{"formula": "hafnium zirconium oxide (HfZrO4)", "sg": "P-4m2", "case": "Hf-site Y, on 1 of 4 sublattice sites", "xc": "GGA-PBEsol", "remark": "doubtful", "energy of substitution [eV]": 2.38}
{"formula": "TiMoS4", "sg": "P-6m2", "case": "Cl substituting for S (next to 3 Mo), 1 in 16", "xc": "PET-MAD-S 1.6 (machine-learned potential)", "remark": "doubtful: it includes the strain energy of another functional's geometry", "energy of substitution [eV]": 0.34}
{"formula": "magnesium zinc oxide (MgZnO2)", "sg": "P-4m2", "case": "O-site F, on 1 of 16 sublattice sites", "xc": "GGA-PBEsol", "remark": "doubtful: it includes the strain energy of another functional's geometry", "energy of substitution [eV]": 0.28}
{"formula": "SnSiTe", "sg": "P4/nmm", "case": "Te-site Se, on 1 of 8 sublattice sites", "xc": "optB86b-vdW", "remark": "doubtful: it includes the strain energy of another functional's geometry", "energy of substitution [eV]": -0.37}
{"formula": "indium gallium aluminum phosphide (InGaAl2P4)", "sg": "R3m", "case": "Al-site Cd (site 1 of 2), on 1 of 8 sublattice sites", "xc": "GGA-PBEsol", "energy of substitution [eV]": 1.76}
{"formula": "titanium oxide (TiO2)", "sg": "I4/m", "case": "Ti-site Hf, on 1 of 12 sublattice sites", "xc": "AM05", "remark": "doubtful: it includes the strain energy of another functional's geometry", "energy of substitution [eV]": -1.10}
{"formula": "L12 Ag3Au", "case": "Au-site Ga, on 1 of 8 sublattice sites", "xc": "r²SCAN", "energy of substitution [eV]": 0.26}
{"formula": "indium aluminum phosphide (In5AlP6)", "sg": "P-4m2", "case": "P-site Te (site 2 of 3), on 1 of 12 sublattice sites", "xc": "SevenNet-0 (machine-learned potential)", "energy of substitution [eV]": 0.25}
{"formula": "intermetallic CsBi2", "sg": "Fd-3m", "case": "Bi-site Pb, on 1 of 16 sublattice sites", "xc": "r²SCAN", "remark": "doubtful: it includes the strain energy of another functional's geometry", "energy of substitution [eV]": 0.02}
{"formula": "β-SiC", "case": "Si-site Sb, on 1 of 16 sublattice sites", "xc": "r²SCAN", "remark": "doubtful: it includes the strain energy of another functional's geometry", "energy of substitution [eV]": 4.48}
{"formula": "cubic PdSe2", "case": "Pd-site Ag, on 1 of 8 sublattice sites", "xc": "PW91", "remark": "doubtful: it includes the strain energy of another functional's geometry", "energy of substitution [eV]": 0.53}
{"formula": "InScSiGeO7", "sg": "P1", "case": "O-site N (site 2 of 7), on 1 of 21 sublattice sites", "xc": "SevenNet-0 (machine-learned potential)", "energy of substitution [eV]": 4.83}
{"formula": "Cd2SeTe", "sg": "P-4m2", "case": "As substituting for Te, under -2.4% of biaxial strain in the (001) plane, 1 in 8", "xc": "SCAN", "remark": "doubtful: it includes the strain energy of another functional's geometry", "energy of substitution [eV]": 1.36}
{"formula": "In2GaSb3", "sg": "Cm", "case": "Sn substituting for Ga, 1 in 5", "xc": "PBE+D3", "remark": "doubtful", "energy of substitution [eV]": 0.40}
{"formula": "intermetallic Al13Os4", "sg": "P-1", "case": "Al-site Sn (site 7 of 7), on 1 of 26 sublattice sites", "xc": "r2SCAN+rVV10", "remark": "doubtful: it includes the strain energy of another functional's geometry", "energy of substitution [eV]": 1.80}
{"formula": "Zr3HfSi4S4", "sg": "I4mm", "case": "S-site Se (next to 5 Zr), on 1 of 8 sublattice sites", "xc": "LAK", "remark": "doubtful: it includes the strain energy of another functional's geometry", "energy of substitution [eV]": 0.80}
{"formula": "Al2SeS", "sg": "P-6m2", "case": "C substituting for Al (next to 1 Al and 3 S), 1 in 16", "xc": "PET-OMat-S+D3(BJ) (machine-learned potential)", "energy of substitution [eV]": 5.09}
{"formula": "MgZn3O4", "sg": "P3m1", "case": "Y substituting for Mg, 1 in 4", "xc": "PET-OMat-S (machine-learned potential)", "energy of substitution [eV]": -0.63}
{"formula": "AlTa6SiC4", "sg": "P-6m2", "case": "Si-site Ge, on 1 of 4 sublattice sites", "xc": "PET-OMAD-S (machine-learned potential)", "energy of substitution [eV]": 0.25}
{"formula": "SnSi4C5", "sg": "I-4m2", "case": "N substituting for C (site 1 of 3), 1 in 25", "xc": "PBE+D3", "remark": "doubtful: it includes the strain energy of another functional's geometry", "energy of substitution [eV]": -0.62}
{"formula": "intermetallic LiBeIrCu", "sg": "F-43m", "case": "Cu-site Pt, on 1 of 8 sublattice sites", "xc": "RPBE", "remark": "doubtful: it includes the strain energy of another functional's geometry", "energy of substitution [eV]": -0.90}
{"formula": "ZnY4P4O", "sg": "P-43m", "case": "O-site N, on 1 of 4 sublattice sites", "xc": "GGA-PBEsol", "energy of substitution [eV]": 4.05}
{"formula": "intermetallic TiMoCo", "sg": "Ima2", "case": "Co-site Pt, on 1 of 8 sublattice sites", "xc": "GGA-PBEsol", "energy of substitution [eV]": -0.39}
{"formula": "alpha-AuTi", "case": "Ti-site Zr, on 1 of 16 sublattice sites", "xc": "PET-OMat-S (machine-learned potential)", "energy of substitution [eV]": -0.05}
{"formula": "magnesium zinc tin oxide (MgZnSn4O10)", "sg": "Amm2", "case": "Sn-site Sb (site 1 of 2), on 1 of 12 sublattice sites", "xc": "MACE-MPA-0 (machine-learned potential)", "energy of substitution [eV]": 0.94}
{"formula": "GeSi5", "sg": "P3m1", "case": "Ge-site In (site 2 of 2), on 1 of 6 sublattice sites", "xc": "GGA-PBE", "energy of substitution [eV]": 1.17}
{"formula": "WMoS2Se2", "sg": "Pm", "case": "As substituting for Se (site 1 of 4), 1 in 8", "xc": "PBE+D3(BJ)", "energy of substitution [eV]": 1.40}
{"formula": "molybdenum chromium carbide (MoCrC2)", "sg": "P6_3/mmc", "case": "Mo-site Hf, on 1 of 8 sublattice sites", "xc": "GGA-PBEsol", "remark": "doubtful", "energy of substitution [eV]": 0.21}
{"formula": "calcium lead fluoride (Ca3PbF8)", "sg": "Pm-3m", "case": "F-site Cl, on 1 of 16 sublattice sites", "xc": "PBEsol+D3(BJ)", "remark": "doubtful: it includes the strain energy of another functional's geometry", "energy of substitution [eV]": 3.17}
{"formula": "WSSe", "sg": "P-3m1", "case": "Se-site I, on 1 of 8 sublattice sites", "xc": "MACE-MPA-0+D3(BJ) (machine-learned potential)", "energy of substitution [eV]": 1.03}
{"formula": "AlGa5N4As2", "sg": "P3m1", "case": "N-site C (site 2 of 4), on 1 of 12 sublattice sites", "xc": "GGA-PBEsol", "remark": "doubtful", "energy of substitution [eV]": 0.84}
{"formula": "HgAlInS2Se2", "sg": "C2", "case": "Ag substituting for Hg, 1 in 5", "xc": "PET-OMat-S (machine-learned potential)", "energy of substitution [eV]": 0.56}